First-principles data

According to r²SCAN+U+rVV10, Cu2 O7 P1 V1 in Cm has a shear modulus of 35 GPa and a Young's modulus of 94 GPa.
According to r²SCAN+rVV10, Ge1 Pt1 Sr2 in Cmcm has a net magnetic moment of 0.00 μB per atom.
According to DFT-r2SCAN, Ga1 Hf2 N1 Zr1 in Cmcm has a volume of 16.6 Å³ per atom.
At the HSE06+D3 level, HgCd3Te4 in I-42m shows a formation energy of -0.40 eV per atom.